Calculated properties

r2SCAN meta-GGA predicts that CaAu6Si2 (I4/mmm) has a G of 24 GPa and a modulus of elasticity in tension of 68 GPa. r2SCAN+U gives PbCrF4 (P4/mbm) a calculated minimum direct energy gap of 2.55 eV. r2SCAN+rVV10 predicts that CsCeAuSe3 (Cmcm) has a formation energy per atom of -1.42 eV atom⁻¹. r2SCAN meta-GGA gives CrTc (Pm-3m) a G of 97 GPa and a modulus of elasticity in tension of 258 GPa. Experiment gives LaRe2Si2 (Imma) a density of 10.42 g/cm³ (single crystal, X-ray density, X-ray diffraction). r2SCAN meta-GGA predicts that LaRe2Si2 (Imma) has a calculated density of 10.17 g cm⁻³, a formation energy with respect to competing phases of -35 meV atom⁻¹, a crystal binding energy relative to isolated atoms of 6.19 eV atom⁻¹ and a density of states at the Fermi level of 0.31 per eV per atom. r2SCAN meta-GGA gives BaCaIrH5 (P4/nmm) a formation energy with respect to competing phases of 29 meV atom⁻¹. r2SCAN meta-GGA gives BaNi2Sn2 (I4/mmm) a net magnetization of 0.00 μB/atom. r2SCAN meta-GGA gives TlSbSe2 (P-1) a net magnetization of 0.00 μB/atom. r2SCAN meta-GGA gives Ba2LuNbO6 (I4/m) a calculated density of 7.19 g cm⁻³, a formation energy with respect to competing phases of -85 meV atom⁻¹ and a crystal binding energy relative to isolated atoms of 6.60 eV atom⁻¹. DFT (PBE) predicts that Sr5Sb3H (P63/mcm) has a net magnetization of 0.00 μB/atom. r2SCAN+U predicts that Na6FeCl8 (Fm-3m) (remark: the magnetic order is undecided) has a maximum local moment m_max of 3.64 μB, a saturation magnetization of 0.00 T and an E(lowest non-FM order) − E(FM) of 0.0 meV per magnetic atom. r2SCAN meta-GGA gives Ti8H9 (Fm-3m) a net magnetization of 0.00 μB/atom. r2SCAN+rVV10 gives Cu2MoO4 (C2/c) a net magnetization of 0.00 μB/atom. DFT (PBE) gives Ni2F5 (C2/c) a net magnetization of 0.00 μB/atom. r2SCAN+rVV10 gives CaSi5P5F2 (P-3m1) a calculated density of 2.52 g cm⁻³, a formation energy with respect to competing phases of 28 meV atom⁻¹ and a crystal binding energy relative to isolated atoms of 4.62 eV atom⁻¹. r2SCAN meta-GGA predicts that Cu7O6 (R-3m) has a formation energy per atom of -0.62 eV atom⁻¹. r2SCAN+U with independent particles and HSE06's gap gives KCoO2 (I-42d) (gap: HSE06, wavelength: 589, thickness: 500) a spread of the absorption onset energy E_onset between polarisations of 0.13 eV, an absorption coefficient at 589 nm of 0.00 per μm, a maximum theoretical power conversion efficiency (PCE) of a solar absorber layer 500 nm thick of 6.8 %, an IPA optical dielectric constant of 3.97 and an Abbe coefficient of 8.0. When HfTiO4 (orthorhombic, Pbcn) is measured, the optical gap is 3.42 eV (film, annealed, indirect allowed transition, XPS Hf:Ti 0.38:0.62, optical absorption). HSE06 hybrid DFT gives HfTiO4 (hafnium titanate) (Cmmm) a calculated E_gap of 3.74 eV. r2SCAN meta-GGA gives IrO(OH) (Pmn21) an average volume per atom of 8.4 Å³/atom. r2SCAN meta-GGA predicts that ScIn2 (Cmmm) has a bulk modulus K of 68 GPa. r2SCAN meta-GGA gives LiZn4As3 (R-3m) a formation energy per atom of -0.34 eV atom⁻¹. r2SCAN meta-GGA gives CaCuO2 (P4/mmm) an average volume per atom of 11.6 Å³/atom. r2SCAN meta-GGA gives NaLiBa2F6 (P4/mmm) a formation energy per atom of -3.69 eV atom⁻¹. r2SCAN meta-GGA gives GaBS3 (Cc) a calculated density of 3.33 g cm⁻³ and a crystal binding energy relative to isolated atoms of 4.15 eV atom⁻¹.